* rhombohedral Hf2InN [R-3m, No. 166], P dopant on a N site (P_N), 1 in every 7 substituted: MACE-MPA-0 (machine-learned potential) substitution energy 2.06 eV
* Fe2RhPd9 [P4/mmm]: PBEsol+DMFT largest lasting moment of a d shell in the paramagnet 3.020 μB, largest instantaneous moment of a d shell 3.123 μB
* Zr2TiGeO8 [C2/m], neutral Ge-on-Zr antisite, 36-atom cell: HSE06 calculated widest gap near the Fermi level 3.307 eV, calculated gap between filled and empty levels 3.307 eV
* SrCuP [P-6m2], neutral Cu-on-P antisite, 24-atom cell: r²SCAN density of states within about 0.4 eV of the Fermi level 0.320 states/eV per atom